DFT results

Compound & System & Theory & Remark & Result \\
\hline
Al_6 cluster on the clean RuAl(110) surface & lowest-energy structure found, unreacted with the surface & r²SCAN+rVV10 & this method missed its lab check; a larger cell may hold a lower, longer shape; the program warned about an electronic state; the slab's magnetism may be an artefact & energy gain per atom on clustering of isolated adatoms (positive if clustering is favorable) 0.03 eV; detachment energy of one atom to an isolated adatom 0.09 eV; formation energy per atom relative to the bulk metal -0.83 eV; average binding energy per atom of the supported cluster, free-atom reference (positive = bound) 4.56 eV; binding energy relative to separate adsorbed clusters of 4 and 2 atoms (positive if bound) 0.23 eV; binding energy relative to separate adsorbed clusters of 3 and 3 atoms (positive if bound) -0.08 eV \\
a-GaZnO (Ga:Zn = 1:2) & Zn atom (bonded to 4 O; 3.89 Å from the defect) at an O vacancy (charge 0; the missing O was bonded to 1 Ga and 3 Zn; nearest metals Zn at 1.4 Å, Ga at 1.7 Å, Zn at 2.5 Å, Zn at 2.7 Å and Zn at 2.8 Å) & r²SCAN & not checked against measurements; a learned potential made the glass; with the core hole its sign may differ & initial-state ΔBE(Zn 1s) vs. the Zn mean in the defect-free film 0.47 eV; Zn 1s binding energy shift in the initial-state approximation, relative to the same atom without the defect -0.07 eV \\